Simulation summary

At the r²SCAN+rVV10 level, the reaction Si-H + H2O → Si-OH + H2 of one molecule with one Si-H bond in amorphous Si36N22C28H54 (SiCN:H, [H] = 39 at.%) (at one 1.5 Å bond picked for a low transition state, with the attacked Si bonded to 1 H, 1 N and 2 C, and the leaving H to 1 Si, in the product) (remark: the glass is a bond-switching model) shows a Si(attacked)–O(molecule) distance of 1.66 Å.
At the r²SCAN+rVV10 level, the reaction Si-H + H2O → Si-OH + H2 of one molecule with one Si-H bond in H12Si108 model of a-Si:H with 10% H (at one 1.5 Å bond picked for a low product, with the attacked Si bonded to 1 H and 3 Si, and the leaving H to 1 Si, in the product) (remark: a learned potential made the glass) shows a Si(attacked)–O(molecule) distance of 1.67 Å.